Calculated properties

Task: estimate the HSE06 result for In substituting for Al in Sr2Pd4Zn3Al (space group P-4m2) (1 in 4).
Answer: near-Fermi-level density of states (DOS, window half-width ≈ 0.4 eV) 0.344 states/eV per atom

Q: What does HSE06 give for strontium monotelluride(101̄0) surface (space group P6₃/mmc) (15.9 Å thick)?
A: The γ_surf is 0.5 J m⁻².

Task: estimate the r2SCAN result for the (010) surface of Nb5Ge (space group Cmmm) (6.8 Å film).
Answer: near-Fermi-level density of states (DOS, window half-width ≈ 0.2 eV) 1.124 states/eV per atom

Q: What does r2SCAN give for CsCl-type GaRh?
A: The a-axis length is 3.005 Å.
In experiments on it, a = 3.006 Å (B2).

Q: What does r²SCAN+D3(BJ) give for an isolated sheet of SnTeS₄ (space group Pmn2₁) (1 monolayer)?
A: The mean nearest-neighbor separation is 2.594 Å, the vertical distance between the top and bottom atoms is 3.044 Å, the a-axis length is 3.721 Å and the length of lattice vector b is 6.474 Å.

Task: estimate the PBEsol result for a Ti_Si⁰ center (next to 4 Mo, 2 Si and 4 Ti) in Mo₄Ti₂Si₅ (space group C2/c) (supercell size: 44 atoms) (remark: doubtful: it relaxed to a cell whose proportions differ from the given one's by over 8%).
Answer: near-Fermi-level density of states (DOS, window half-width ≈ 0.4 eV) 0.639 states/eV per atom

Q: What does PET-OMat-S+D3(BJ) (machine-learned potential) give for a B_Al center (site 1 of 3) in Al₃Ga₂In₃As₈ (space group Cm) (1 in every 9 substituted)?
A: The ΔE_sub is 1.6 eV.

Task: estimate the TM result for Li substituting for Hf in HfS3 (space group P21/m) (1 in 8).
Answer: computed largest gap near E_F 0.688 eV and computed electronic gap between occupied and empty levels 0.000 eV
In the lab, undoped HfS3 (ZrSe3 type, P21/m) shows an optical gap of 2.8 eV (optical absorption).

Task: estimate the r2SCAN result for a Pb_V center in vanadium mononitride (space group I4₁md) (1 in every 18 substituted).
Answer: ΔE_sub 9.2 eV

Q: What does HSE06 give for fluorite-type Sn₂Pt(110) surface (9.1 Å thick)?
A: The near-Fermi-level density of states (DOS, window half-width ≈ 0.2 eV) is 0.255 states/eV per atom.

Q: What does r²SCAN+SOC give for a Ba_Mg⁰ center in ZnMg₂Ba₃ (space group P4/mmm) (supercell size: 24 atoms)?
A: The near-Fermi-level density of states (DOS, window half-width ≈ 0.4 eV) is 0.908 states/eV per atom.

Task: estimate the PBEsol result for Pt₂CaSrSiGe₅ (space group Amm2).
Answer: formation energy from the elements -0.7 eV atom⁻¹

Q: What does HSE06 give for Pd₄RuTi₃(110) surface (space group P4/mmm) (11.2 Å thick)?
A: The near-Fermi-level density of states (DOS, window half-width ≈ 0.2 eV) is 0.453 states/eV per atom.

Task: estimate the SevenNet-l3i5 (machine-learned potential) result for Ge₂Si₂C (space group Imm2) (remark: doubtful: it relaxed to a cell whose proportions differ from the given one's by over 8%).
Answer: formation energy from the elements 0.3 eV atom⁻¹

Task: estimate the TPSS result for Al₄Ga₂PdY (space group P4/mmm).
Answer: near-Fermi-level density of states (DOS, window half-width ≈ 0.4 eV) 0.219 states/eV per atom

Task: estimate the BEEF-vdW result for a (100) thin film of CuRh₂W (film thickness ca. 8 Å, Miller indices {110} referred to the underlying tetragonal lattice).
Answer: work function 5.0 eV

Q: What does HSE12s give for CuGeAsS(112̄0) surface (space group R3m) (3.8 Å thick)?
A: The electron affinity χ is 4.0 eV.

Q: What does r2SCAN give for Al₄Cu₅Co (space group C2/m)?
A: The formation energy from the elements is -0.2 eV atom⁻¹.

Task: estimate the rev-vdW-DF2 result for a V_Zr⁰ center in ZrHf₃N₂ (space group C2/m) (supercell size: 36 atoms).
Answer: near-Fermi-level density of states (DOS, window half-width ≈ 0.4 eV) 0.673 states/eV per atom

Q: What does LDA give for K2PbSSe (space group P-1)?
A: The computed largest gap near E_F is 1.041 eV and the computed electronic gap between occupied and empty levels is 1.041 eV.

Task: estimate the optPBE-vdW result for a (010) thin film of ZnNi₂Sc₂ (thickness ≈ 8 Å, indices referred to the ordered cell, Co substituted for the outermost Ni).
Answer: near-Fermi-level density of states (DOS, window half-width ≈ 0.2 eV) 0.796 states/eV per atom

Task: estimate the HSE06 result for Ni₃Co(112̄0) surface (space group R3̄m) (4.9 Å thick).
Answer: near-Fermi-level density of states (DOS, window half-width ≈ 0.2 eV) 0.244 states/eV per atom, spin polarization near the Fermi level 19.22 % and maximum local spin moment 2.238 μ_B

Q: What does N12 give for a Hg_Zn⁰ center (site 2 of 2) in Zn₂Hg₃MgS₆ (space group Cm) (36-atom simulation cell, with respect to the elemental phases) (remark: doubtful: it includes the strain energy of another functional's geometry)?
A: The formation enthalpy is 1.2 eV.

Q: What does r2SCAN give for Fe substituting for Co in YCoGa5 (space group P4/mmm) (1 in 4)?
A: The near-Fermi-level density of states (DOS, window half-width ≈ 0.4 eV) is 0.309 states/eV per atom.